Simulation summary

At the r2SCAN+D3(BJ)+SOC level, Ba2CdB2O6 (space group C2/m) shows a cell volume per atom of 13.5 Å³ per atom.

At the r²SCAN level, CrC (space group Cmcm) shows a cell volume per atom of 8.1 Å³ per atom.